harmonic transition-state theory on RPBE//rev-vdW-DF2 predicts that Si2H6* → SiH3SiH2* + H* on Ru(0001) precovered with 11.8 Si/nm² (surface cell area 1.02 nm²) (remark: the layer has a lower arrangement that the search missed) has a log10 of the reaction probability per gas-surface collision at 300 °C of -7.4. harmonic transition-state theory on optB88-vdW//rev-vdW-DF2 predicts that the reaction Ni(CO)4* → Ni(CO)3* + CO* on Al/Ni-terminated NiAl(110) precovered with 6.4 CO per nm² (0.94 nm² cell) (remark: the same calculation in rev-vdW-DF2 missed its lab check on clean surfaces' barriers; any barrier to entering the layer is left out; may be too fast, as any rise to the separated fragments isn't counted) has a log10 of the reactive sticking probability at 300 °C, assuming no blocking by the layer of -5.4. harmonic transition-state theory on rev-vdW-DF2 predicts that the reaction AlH(CH3)2* → Al(CH3)2* + H* on Al-terminated θ-CuAl2(001) precovered with 2.2 acac per nm² (1.83 nm² cell, acac: acetylacetonate) (remark: this method missed its lab check on clean surfaces' barriers; the layer has a lower arrangement that the search missed; the surface itself rearranges; counts from the reactant's rearranged layer) has a log10 of the reactive sticking probability at 300 °C, assuming no blocking by the layer of 0.0. harmonic transition-state theory on rev-vdW-DF2 gives the elementary step N2H4(ad) → NH2NH(ad) + H(ad) on acac-modified Rh(111) (ligand density 1.3 nm⁻²) (1.57 nm² cell, acac: acetylacetonate) (remark: this method missed its lab check on clean surfaces' barriers; any barrier to entering the layer is left out) a log10 of the reactive sticking probability at 300 °C, assuming no blocking by the layer of 0.0. harmonic transition-state theory on RPBE//rev-vdW-DF2 gives the bond-breaking step BH3* → BH2* + hydrogen adatom on molybdenum (110) with a preadsorbed (CH3)3CN density of 2.9 nm⁻² (surface cell area 1.75 nm²) (remark: the barrier may be too high, as the path starts above the reactants' lowest state; any barrier to entering the layer is left out) a log10 of the reactive sticking probability at 300 °C, assuming no blocking by the layer of 0.0. harmonic transition-state theory on optB88-vdW//rev-vdW-DF2 predicts that N2H4* → NH2NH* + H* on Ir(111) precovered with 7.8 F/nm² (surface cell area 1.03 nm²) (remark: the same calculation in rev-vdW-DF2 missed its lab check on clean surfaces' barriers; the barrier may be too high, as the path starts above the reactants' lowest state; any barrier to entering the layer is left out) has a log10 of the reactive sticking probability at 300 °C, assuming no blocking by the layer of 0.0. harmonic transition-state theory on optB88-vdW//rev-vdW-DF2 gives the reaction NiCp2* → Ni(Cp)* + (Cp)* on Ni/Si-terminated NiSi(111) precovered with 1.9 (Cp) per nm² (surface cell area 1.54 nm²) (remark: the same calculation in rev-vdW-DF2 missed its lab check on clean surfaces' barriers; any barrier to entering the layer is left out; DFT didn't follow the whole path; may be too fast, as any rise to the separated fragments isn't counted) a log10 of the reactive sticking probability at 300 °C, assuming no blocking by the layer of -3.0. harmonic transition-state theory on RPBE//rev-vdW-DF2 gives the reaction Si2H6* → SiH3SiH2* + H* on Si-terminated tetragonal MoSi2(112) precovered with 16.9 Si per nm² (1.24 nm² cell) (remark: the layer has a lower arrangement that the search missed; the surface itself rearranges; counts from the reactant's rearranged layer) a log10 of the reaction probability per gas-surface collision at 300 °C of -9.2.